Calculated properties

## B6N5P (space group Cm), substitutional S on the N site (SN) (site 3 of 5), site fraction 1/15
DFT-PBE results
computed widest gap near the Fermi level: 0.841 eV
computed gap between filled and empty levels: 0.000 eV